First-principles data

Q: What does DFT (PBEsol) give for Ga₃Mn (space group Fmmm)?
A: The Debye temperature (elastic) is 297.7 K.

Task: estimate the PET-OMat-S (machine-learned potential) result for Pd₈Ru (space group I4/mmm).
Answer: V/N 15.1 Å³ per atom

Task: estimate the rMS-RPBEl result for a (100) slab of C₂GeSi (space group Ama2) (7.9 Å film).
Answer: conduction band minimum below the vacuum level 4.46 eV

Task: estimate the optB88-vdW result for a (11-20) slab of Al₃CuTi₄ (space group R3m) (5.7 Å film) (remark: doubtful: the cells may differ in a second way, such as a distortion that only some of them made, so their differences needn't come from the stated change).
Answer: density of states N(E) averaged over approximately E_F ± 0.2 eV 0.910 states/eV per atom

Task: estimate the HSE06 hybrid DFT result for a slab model of the (101) surface of Ga₂Ni₂Sr (about 12 Å thick (on the ordered crystal's own axes)).
Answer: calculated E_gap 0.00 eV

Q: What does sX-LDA give for a sheet of HfNAt (space group Pmmn) (1 layer)?
A: The calculated E_gap is 1.60 eV.

Task: estimate the r2SCAN meta-GGA result for a neutral Y-on-Mg antisite in MgY3Pd4 (space group P4/mmm) (32-atom cell, from the pure elements).
Answer: defect formation energy -0.52 eV

Q: What does PET-OMAD-S (machine-learned potential) give for P_Si (next to 1 C) in CGeSi₆ (space group Amm2) (1 in 24)?
A: The substitution energy is 0.30 eV.

Task: estimate the HSE06 hybrid DFT result for Ca₆GeSi₃Sr₂ (space group Pm).
Answer: V/N 29.3 Å³ per atom

Task: estimate the DFT-LDA result for CaCuMg (space group Pbcm).
Answer: density of states N(E) averaged over approximately E_F ± 0.4 eV 0.511 states/eV per atom

Task: estimate the DFT (PBEsol) result for a (100) slab of LaS₄Tl₅ (space group C2/m) (16.6 Å film).
Answer: VBM depth below vacuum 4.76 eV

Q: What does WC give for the (10-10) surface of La2Pd4InAl (space group P-3m1) (3.9 Å film)?
A: The electron work function is 2.75 eV.

Task: estimate the rVV10 result for Al₁₀Co₃NiTi₂ (space group Amm2).
Answer: density of states N(E) averaged over approximately E_F ± 0.4 eV 0.462 states/eV per atom

Task: estimate the r2SCAN-L result for VRh (space group P4/mmm).
Answer: density of states N(E) averaged over approximately E_F ± 0.4 eV 1.106 states/eV per atom

Q: What does vdW-DF-cx give for Cd_Al (4-fold site) in Al₄Ba₇Ge₉ (space group Fmm2) (1 in 8)?
A: The density of states N(E) averaged over approximately E_F ± 0.4 eV is 0.336 states/eV per atom.

Q: What does PET-MAD-S 1.6 (machine-learned potential) give for GeNbRu (space group P-6m2)?
A: The V/N is 15.4 Å³ per atom.